{"formula": "(2×2)-O_fcc/Pt(111) at θ_O = 0.25", "case": "surface Pt atom (bonded to 9 Pt, and to Ru of the adsorbate; 1.2 Å below the adsorbate-free surface's top heavy atom; one of 2 alike) beside the adsorbed product of the step RuCp2 → Ru(C5H5)* + C5H5*, coverage 0.94 × 10¹⁴ cm⁻²", "xc": "r2SCAN on r2SCAN+rVV10 geometries", "remark": "the program warned about the relaxation's electronic state; the product may have lower forms", "Pt Bader charge (ground state) [e]": -0.12, "net Bader charge of the core-ionized platinum atom, core-hole charge included [e]": -0.06}